{"formula": "rhombohedral BaSrTlInI6", "sg": "R3", "xc": "SevenNet-l3i5 (machine-learned potential)", "bulk modulus K [GPa]": 11}
{"formula": "NaLiCaMgBr6", "sg": "R3", "xc": "PET-MAD-S 1.6 (machine-learned potential)", "bulk modulus K [GPa]": 24}
{"formula": "rhombohedral TaNb2C2", "sg": "R-3m", "xc": "PET-OMat-S (machine-learned potential)", "bulk modulus K [GPa]": 243}
{"formula": "orthorhombic LiSrP", "sg": "Pnma", "xc": "PET-OMAD-S (machine-learned potential)", "bulk modulus K [GPa]": 42}
{"formula": "monoclinic LaInZnTeSe2", "sg": "Pm", "xc": "PBEsol", "bulk modulus K [GPa]": 25}
{"formula": "tetragonal Cu4Ge", "sg": "P4/nbm", "xc": "r2SCAN", "bulk modulus K [GPa]": 127}
{"formula": "tetragonal MoIr4Rh2Ga", "sg": "P4/mmm", "xc": "HSE06", "bulk modulus K [GPa]": 322}
{"formula": "tetragonal HfMo2Ga2", "sg": "P4/mbm", "xc": "PET-MAD-S 1.6 (machine-learned potential)", "bulk modulus K [GPa]": 165}
{"formula": "Ag2SiTe3", "sg": "Cc", "xc": "MACE-MPA-0 (machine-learned potential)", "bulk modulus K [GPa]": 35}
{"formula": "orthorhombic CsRbAuP", "sg": "Ama2", "xc": "PET-OMat-S+D3(BJ) (machine-learned potential)", "bulk modulus K [GPa]": 21}
{"formula": "tetragonal Ta3TiMo2Pt2", "sg": "I4mm", "xc": "EAM (force field)", "bulk modulus K [GPa]": 195}
{"formula": "hexagonal Y2ScGa6", "sg": "P6/mmm", "xc": "MACE-MPA-0 (machine-learned potential)", "remark": "doubtful: the cell is unstable against strain in DFT", "bulk modulus K [GPa]": 67}